{"formula": "vanadium diselenide", "case": "2D slab", "xc": "GGA-PBEsol", "lowest zone-center optical phonon frequency (negative if imaginary) [cm^-1]": 144.6}
{"formula": "Sr3SiSe", "sg": "P3m1", "case": "at 2 GPa", "xc": "PET-OMat-S (machine-learned potential)", "lowest zone-center optical phonon frequency (negative if imaginary) [cm^-1]": 57.20}
{"formula": "ZrGeCl6", "sg": "P-31m", "xc": "optB88-vdW", "lowest zone-center optical phonon frequency (negative if imaginary) [cm^-1]": -74.90}
{"formula": "PbSrHf2O6", "sg": "Fm-3m", "xc": "GGA-PBEsol", "lowest zone-center optical phonon frequency (negative if imaginary) [cm^-1]": -155.0}
{"formula": "SiGe", "sg": "P-6m2", "case": "+2.4% biaxial strain in the (10-10) plane, other dimensions held", "xc": "GGA-PBE", "lowest zone-center optical phonon frequency (negative if imaginary) [cm^-1]": 54.51}
{"formula": "InGaSSe", "sg": "#156", "case": "+3.6% (0001) biaxial strain", "xc": "DFT-LDA", "lowest zone-center optical phonon frequency (negative if imaginary) [cm^-1]": 20.89}
{"formula": "CrSi2", "sg": "P6422", "xc": "GGA-PBEsol", "lowest zone-center optical phonon frequency (negative if imaginary) [cm^-1]": 206.2}
{"formula": "VRuSi", "sg": "#216", "xc": "MACE-MPA-0 (machine-learned potential)", "lowest zone-center optical phonon frequency (negative if imaginary) [cm^-1]": 235.2}
{"formula": "NbSe2", "sg": "P-3m1", "case": "on the lattice of NbS2", "xc": "PBE+D3(BJ)", "lowest zone-center optical phonon frequency (negative if imaginary) [cm^-1]": 165.8}
{"formula": "cubic perovskite KSnI3", "sg": "Pm-3m", "case": "at 6 GPa", "xc": "PET-MAD-S 1.6 (machine-learned potential)", "lowest zone-center optical phonon frequency (negative if imaginary) [cm^-1]": 12.16}
{"formula": "GeSi3", "sg": "#115", "xc": "PET-OMAD-S (machine-learned potential)", "lowest zone-center optical phonon frequency (negative if imaginary) [cm^-1]": 114.4}
{"formula": "Ru3NiCuAl3", "sg": "#38", "xc": "MACE-MPA-0 (machine-learned potential)", "lowest zone-center optical phonon frequency (negative if imaginary) [cm^-1]": 90.34}
{"formula": "tetradymite-type Sb2SeTe2", "sg": "#166", "case": "+3% (0001) biaxial strain", "xc": "MACE-MPA-0+D3(BJ) (machine-learned potential)", "lowest zone-center optical phonon frequency (negative if imaginary) [cm^-1]": 54.24}
{"formula": "YSc2GaN4", "sg": "#123", "xc": "MACE-MPA-0 (machine-learned potential)", "lowest zone-center optical phonon frequency (negative if imaginary) [cm^-1]": -213.7}
{"formula": "Na2MgZnAs2", "sg": "#115", "xc": "PET-MAD-S 1.6 (machine-learned potential)", "lowest zone-center optical phonon frequency (negative if imaginary) [cm^-1]": 105.1}
{"formula": "CsCl-type ScRu", "case": "+3% (111) biaxial strain", "xc": "GGA-PBEsol", "lowest zone-center optical phonon frequency (negative if imaginary) [cm^-1]": 200.3}
{"formula": "InGa4Sb5", "sg": "#8", "xc": "SevenNet-l3i5 (machine-learned potential)", "lowest zone-center optical phonon frequency (negative if imaginary) [cm^-1]": 38.62}
{"formula": "δ-AuSn", "sg": "#194", "case": "+1% uniaxial deformation along [11-20]", "xc": "PET-MAD-S 1.6 (machine-learned potential)", "lowest zone-center optical phonon frequency (negative if imaginary) [cm^-1]": 44.11}
{"formula": "Al5P3As2", "sg": "R3m", "case": "-1% uniaxial strain along [0001]", "xc": "GGA-PBE", "lowest zone-center optical phonon frequency (negative if imaginary) [cm^-1]": 59.92}
{"formula": "TiSTe", "sg": "#186", "xc": "PBE+D3(BJ)", "lowest zone-center optical phonon frequency (negative if imaginary) [cm^-1]": 21.05}
{"formula": "PbZnSe2", "sg": "R-3m", "case": "-1.2% biaxial strain in the (0001) plane", "xc": "SevenNet-l3i5 (machine-learned potential)", "lowest zone-center optical phonon frequency (negative if imaginary) [cm^-1]": -65.35}
{"formula": "GeSiC2", "sg": "#187", "case": "-0.75% (0001) biaxial strain", "xc": "PBE+D3(BJ)", "lowest zone-center optical phonon frequency (negative if imaginary) [cm^-1]": 50.36, "orientationally averaged electronic relative permittivity ε_r,∞": 8.969}
{"formula": "In2GaAlSb4", "sg": "#8", "xc": "PBE+D3", "lowest zone-center optical phonon frequency (negative if imaginary) [cm^-1]": 37.25}
{"formula": "wurtzite indium(III) arsenide", "sg": "#186", "xc": "GGA-PBE", "lowest zone-center optical phonon frequency (negative if imaginary) [cm^-1]": 38.10}